Calculated properties

Q: What does r²SCAN give for C_O-H complex near the a-HfO₂/a-InGaZn₄O₇ interface (6.2 Å into the amorphous InGaZn4O7 from interface 1) (remark: one site in one model; shallow levels aren't counted; includes a wider rearrangement of the stack)?
A: The only stable charge state within the gap of amorphous InGaZn₄O₇ is 7 e.

Q: What does HISS give for Zn-site Sn near the a-Al₂O₃/a-InGaZn₄O₇ interface (7.0 Å into the amorphous InGaZn4O7 from interface 2, at a site bonded to 4 O) (remark: one site in one model; shallow levels aren't counted)?
A: The only stable charge state within the gap of amorphous InGaZn₄O₇ is 2 e.